Computed values

We ran LDA on Hf2ZrSnO8 [#121] (remark: doubtful: it includes the strain energy of another functional's geometry) and found that its energy of mixing from HfZrO4 and HfSnO4 in the P-4m2 structure is -10.81 meV/atom.